Simulation summary

Compound, Space group, System, Functional, Remark, Result, expt.
Pt (platinum), "Fm-3m, No. 225", "(111) slab, non-reconstructed", r2SCAN+rVV10 on rescaled PBEsol geometries, not checked against measurements, surface energy 2.02 J/m2, Pt (Fm-3m): mean surface energy = 2.28 J/m² (solid at melting point)
dehydrated amorphous SiO2 surface exposing strained silicon atoms and bearing 1.4 free OH groups per square nanometer, -, "N atom (in C9H24N3Zr; bonded to 2 C and Zr; N-C 1.45 to 1.47 Å, N-Zr 2.12 Å) of reacted Zr(NEtMe)4 (split into C9H24N3Zr (on O and Si) and C3H8N (on Si)), adsorbate coverage of 0.69 per nm²", PBEsol ΔSCF on r2SCAN+rVV10 geometries, "its lab check passed, but had no case like this; one small patch, and a learned potential made the glass; the surface is metastable, as it has a lower form; other products may be lower", "core-level N 1s binding energy (from the vacuum level of the adsorbate-free surface, calibrated to one measured line) 402.54 eV", -
a-Si3N4 slab terminated by NH2 (4.3 nm⁻²) and NH (4.3 nm⁻²), -, "reaction [C5HF6O2]* + MoO2Cl2 → Cl* + [C5HF6O2]MoO2Cl at a full inhibitor layer of hexafluoroacetylacetone (enol) (bound by Hhfac + NH2* → C5HO2F6* + NH3; 1.7 per nm²), simulation cell cross-section 1.16 nm²", rev-vdW-DF2//r2SCAN+rVV10, not checked against measurements; its edge-sharing tetrahedra may be unusually reactive; one patch of a glass that a learned potential made; the slab has a lower form, transition-state energy (relative to the separated reactants) 1.39 eV; activation barrier (from the adsorbed state) 1.72 eV; reaction energy (from the separated reactants to the adsorbed products) 0.06 eV; reaction energy (from the separated reactants to the separated products) 0.50 eV, -
amorphous In-Ga-Zn oxide (In:Ga:Zn = 10:1:1), -, "In atom (bonded to 5 O; 3.89 Å from the defect) at an O vacancy holding one H (charge -1; as H on metal; the missing O was bonded to 3 In and 1 Zn; nearest metals In at 1.7 Å, In at 2.0 Å, In at 2.3 Å, In at 3.5 Å and In at 3.9 Å)", r²SCAN, "such values missed their lab check, which had only other elements; a learned potential made the glass; it may ionize in a larger cell; metals trap two of the electrons, and in HSE06 such forms are almost never as stable as charge +1; the sign means little, as η is near 1", quadrupole coupling C_Q of ¹¹⁵In 121 MHz; field-gradient asymmetry η 0.94, -
an O vacancy in a stack of amorphous ZrO2 between Pt(111) electrodes, -, "2.1 Å from the electrode's outer plane at interface 2, at a site bonded to 1 Pt + 3 Zr, 9.9×10¹³ per cm²", HSE06, one site in one model; run without spin, number of Bader electrons that the electrode gains from the defect 0.98, -
"Si(100)(2×1) with 0.5 ML OH and 0.5 ML H paired on each dimer, with OH confined to one side of the row", -, "S atom (bonded to 2 Si of the surface) of adsorbed atomic S, adsorbate coverage of 0.85 per nm²", r2SCAN on r2SCAN+rVV10 geometries, a bond of the surface opens, "Bader charge of S (ground state) -1.32 e; Bader charge of S (with the core hole, counting its charge) -0.79 e; adsorbate's gain of Bader electrons with the core hole (which overstates the charge transfer) 0.47", -
CH3O adlayer/β-Mo2N(001) (Mo/N-terminated), -, cell cross-section 1.08 nm^2, r2SCAN+rVV10//rev-vdW-DF2, not checked against measurements, "mean formation energy per adsorbate (9.3 per nm², against CH4(g), H2O(g) and H2(g)) 0.05 eV; mean formation energy per adsorbate (11.1 per nm², against CH4(g), H2O(g) and H2(g)) 0.31 eV", -
one W adatom on freestanding perfect 1H-WSe2 monolayer with the in-plane lattice expanded by 2% biaxially, -, -, RPBE on r2SCAN+rVV10 geometries, not checked against measurements; the top is a crossing of two electronic states; a trap on the path costs more to leave; assumes that the spin changes freely, barrier to pass through the sheet from where it lands 0.27 eV, -
the gas-phase dissociative ionization e⁻ + Al(C5Me5)Me2 → AlMe2 + C5Me5⁺ + 2 e⁻, -, -, B2GP-PLYP-D3(BJ)//ωB97X-D3(BJ), not checked against measurements, thermochemical threshold energy at 0 K 10.00 eV, -
pristine Ru(0001), -, "tricarbonyl(1,3-cyclohexadiene)ruthenium adsorbed on a full inhibitor layer of butanal (bound by butanal → C4H7O* + ½ H2; 3.8 per nm²), less one molecule per cell,, in-plane cell area 1.57 nm², pressure of the gas 10 Pa", transition-state theory on optB88-vdW//r2SCAN+rVV10, "not checked against measurements; it binds more strongly between the inhibitors; the inhibitors move aside, over an unknown barrier; with estimated vibrations", "log10 of the equilibrium fractional coverage by the intact molecule, ignoring reactions (250 °C) -8.0", -
wurtzite-type AlN with magnesium substituted on 16.7% and hafnium on 16.7% of the cation sites, -, "(0001) thin film under -1% biaxial strain, one quasirandom Al32Mg8Hf8N48 supercell", r2SCAN+rVV10, -, effective coordination number of N 3.8; mean bond length of N 1.932 Å, -
gas-phase reaction BEt3 + H2S → BEt2(SH) + C2H6, -, -, r2SCAN-D4//PBE0-D3(BJ), not checked against measurements, reaction enthalpy at 298 K -88.1 kJ/mol, -
bare Rh(111) surface, -, "F atom (bonded to 3 Rh of the surface) of the adsorbed product of the step MoF6 → MoF5* + F*, adsorbate coverage of 1.01 per nm²", RPBE ΔSCF on r2SCAN+rVV10 geometries, not checked against measurements; the product may have lower forms, "core-level F 1s binding-energy shift (relative to F bonded to Mo in gaseous MoF6, after adding the adsorbate-free surface's work function) -5.20 eV", -
Sn-doped polar orthorhombic Hf0.5Zr0.5O2 (Pca2₁) with Sn on 18.8% of cation sites, -, "at zero stress, single quasirandom Hf13Zr13Sn6O64 supercell without domain walls, tensor axes: 1 long axis, 3 along P (P = 0 in fluorite)", HSE06, not checked against measurements, elastic constant C11 109 GPa; elastic constant C22 361 GPa; elastic constant C33 337 GPa; elastic constant C23 101 GPa; elastic constant C13 -16 GPa; elastic constant C12 48 GPa, -
"F-terminated bixbyite In2O3(111) (fluorinated, 3.4 bridging F nm⁻²) with an additional 3.4 HF nm⁻² adsorbed", -, "removal of one surface atom as InF3(g), 1.78 nm^2 surface supercell", HSE06//r2SCAN+rVV10, "not checked against measurements; a rebuilt layer, which a real surface needn't reach; an upper bound", "removal energy (at the easiest site found, with any ligands taken from the surface) 3.67 eV", -
α-Ga2O3, R-3c, "interstitial As, in the growth that favours it most, with chemical potentials relative to the elements of 0 eV for As", r2SCAN with HSE06 band edges, a lower state may be missing; an unsure finite-size correction; not checked against measurements, formation energy with Fermi level at valence band top (charge +4) -5.52 eV; formation energy with Fermi level at valence band top (charge +3) -3.81 eV; formation energy with Fermi level in mid gap 3.15 eV, -
the aqueous cleavage of the Ge-Ge bond of GeH(OH)2-GeH3 (a cluster model of germanium) by water, -, "3 further explicit waters, in pure water, direct path with no adduct", ωB97M-V/SMD//B3LYP-D4, this method missed its lab check, "Gibbs energy of the reactant complex relative to the separated reactants (25 °C) 13.1 kJ/mol; Gibbs energy of the first transition state relative to the separated reactants (Ge-O forms, Ge-Ge breaks and H transfer, 25 °C) 145.3 kJ/mol; Gibbs energy of the intermediate relative to the separated reactants (with the bond broken and a new group on the center, 25 °C) 134.9 kJ/mol; Gibbs energy of the second transition state relative to the separated reactants (2 H transfers, 25 °C) 147.6 kJ/mol; Gibbs energy of the product complex relative to the separated reactants (25 °C) 7.4 kJ/mol", -
isolated system of one neutral silicon atom and one neutral bromine atom, -, lowest-energy electronic state found, scalar-relativistic r2SCAN, -, highest occupied orbital energy (1.8 Å apart) -3.58 eV; highest occupied orbital energy (2 Å apart) -4.02 eV, -
an O dangling bond (backed by two Hf) with added H near the interface of amorphous HfO2 on monolayer WS2, -, 1.2 Å into the amorphous HfO2 from interface 1, HSE06+D3(BJ), one site in one model, net spin moment (charge state 0) 0.00 μB, -
Hf in place of one Cu atom 1.0 Å below the Al-terminated θ-CuAl2(001) surface, -, -, rev-vdW-DF2, "this method missed its lab check on pure metals; a whole plane shifted sideways, so it may depend on the slab's size; reference state: a host atom moved far off its site; reference state: metastable, as a structure with a displaced host atom lies lower", "segregation energy (from the like site 3.5 Å deep, negative if this site is favored) -0.88 eV", -
Zr2Si (dizirconium silicide), "I4/mcm, No. 140", V_Si defect, r²SCAN, this method missed its lab check on diffusion in compounds; a lower path may exist, "migration barrier (in the basal plane) 5.61 eV; activation energy of diffusion, formation plus migration (in the basal plane, stoichiometric crystal at 300 °C) 8.12 eV", -
LiNbO3-type lithium metatantalate, -, Mg_Ta defect, r²SCAN, this charge state isn't settled, "distance from the Mg atom to its nearest neighbour, O (charge -3) 2.04 Å; displacement of the Mg atom from the lattice site (charge -3) 0.09 Å", -
an adlayer of dmbd on Ru/Si-terminated CsCl-type RuSi(110), -, "1.7 nm² cell, dmbd: 2,3-dimethylbutadiene", RPBE//rev-vdW-DF2, "not checked against measurements; a forced packing, past saturation", mean adsorption energy per adsorbate (negative if bound) (2.9 per nm²) 1.02 eV; mean adsorption energy per adsorbate (negative if bound) (4.1 per nm²) 1.80 eV, -
clean (100)-oriented TiN surface, -, "full inhibitor layer of trimethylamine (bound by NMe3 → C3H8N* + ½ H2), A = 1.78 nm², θ = 2.8 molecules nm⁻²", r2SCAN+rVV10, its electronic state is in doubt; this layer may not form, work function 2.64 eV, -